Calculated properties

Calculations on a recoiling Te atom in Sb₂Te₃ (tetradymite structure, bonded to 6 Sb, 140-atom cell at 0 K, at r2SCAN+rVV10's lattice, kicked along [-0.35 1 -0.65 0.03], 36° from pointing at a bonded neighbour, on a line that passes 0.9 Å from the Te atom 4.2 Å ahead, one trajectory after a recoil of 10.9 eV) with r2SCAN molecular dynamics yield a potential energy over the perfect crystal's (at 80.47 fs) of 5.90 eV, a potential energy over the perfect crystal's (at 115.93 fs) of 5.79 eV, a potential energy over the perfect crystal's (at 175.35 fs) of 7.58 eV, a potential energy over the perfect crystal's (at 265.35 fs) of 7.73 eV, a potential energy over the perfect crystal's (at 392.85 fs) of 5.23 eV and a potential energy over the perfect crystal's (at 587.85 fs) of 5.02 eV. Calculations on a recoiling Si atom in SiC (space group P6₃mc, #186) (4H polytype, on one of the polytype's inequivalent sites, bonded to 4 C, 192-atom cell at 0 K, kicked about 3° off [0001], 3° from pointing at a bonded neighbour, on a line that passes 0.1 Å from the C atom 1.9 Å ahead, one trajectory after a recoil of 61.6 eV) with r2SCAN molecular dynamics yield a potential energy over the perfect crystal's (at 36.92 fs) of 38.89 eV, a potential energy over the perfect crystal's (at 56.14 fs) of 46.25 eV, a potential energy over the perfect crystal's (at 82.6 fs) of 36.82 eV, a potential energy over the perfect crystal's (at 123.22 fs) of 24.68 eV, a potential energy over the perfect crystal's (at 183.95 fs) of 23.63 eV and a potential energy over the perfect crystal's (at 276.5 fs) of 21.35 eV. Calculations on a recoiling W atom in WSe₂ (2H polytype, bonded to 6 Se, 150-atom cell at 0 K, at r2SCAN+rVV10's lattice, kicked about 3° off the line of one of its bonds, towards that neighbour, 3° from pointing at a bonded neighbour, 131° from the c axis, on a line that passes 0.1 Å from the Se atom 2.5 Å ahead, one trajectory after a recoil of 17.2 eV) with r2SCAN molecular dynamics yield a potential energy over the perfect crystal's (at 92.72 fs) of 14.18 eV, a potential energy over the perfect crystal's (at 141.89 fs) of 14.67 eV, a potential energy over the perfect crystal's (at 209.39 fs) of 13.69 eV, a potential energy over the perfect crystal's (at 314.12 fs) of 10.26 eV, a potential energy over the perfect crystal's (at 469.79 fs) of 11.44 eV and a potential energy over the perfect crystal's (at 709.79 fs) of 9.92 eV.